r²SCAN + spin-orbit coupling gives free holes in AgScCr2O8 (space group I-4m2, tetragonal) (remark: The undoped crystal's own electrons and holes change the coefficient by 10 μV/K or more up to 10¹⁸ per cm³ at 600 K and up to 10¹⁹ at 900 K, and the second set's often at heavier doping and lower temperature too. Those values, of which some even have their sign reversed, hang on the gap, and on giving electrons and holes the same relaxation time. r2SCAN usually makes a gap too narrow. HSE06 gives these bands a gap of 1.73 eV) a thermoelectric power (TEP) at 900 K with doping of 1e+18 per cubic centimetre of -255 uV/K, a thermoelectric power (TEP) at 900 K with doping of 1e+19 per cubic centimetre of 251 uV/K, a thermoelectric power (TEP) at 900 K with doping of 1e+20 per cubic centimetre of 353 uV/K and a thermoelectric power (TEP) at 900 K with doping of 1e+21 per cubic centimetre of 163 uV/K.